DFT results

Sc6P3TeSe2 (space group C2/m)
functional: vdW-DF3-opt1
volume per atom: 19.8 A^3/atom